Simulation summary

When Pd<sub>5</sub>In<sub>6</sub> (C2/m) is calculated with r2SCAN+D3(BJ)-ATM, the density of electronic states g(E) within roughly 0.4 eV on either side of the Fermi level is 0.322 states/eV per atom.

We ran r²SCAN on a neutral Pt-site vacancy (V<sub>Pt</sub>) in Ru<sub>6</sub>Pt (C2/m) (35 atoms/cell) and found that its density of electronic states g(E) within roughly 0.4 eV on either side of the Fermi level is 1.040 states/eV per atom.

When Ag substituting for Ti in L12 TiIr3 (Pm-3m) (1 in 8) is calculated with mBEEF, the density of electronic states g(E) within roughly 0.4 eV on either side of the Fermi level is 0.777 states/eV per atom.

We ran HSE on substitutional Sb on the Si site (Sb<sub>Si</sub>) in SrRh<sub>2</sub>SiGe (Cmme) (1/6 substitution) and found that its density of electronic states g(E) within roughly 0.4 eV on either side of the Fermi level is 0.383 states/eV per atom.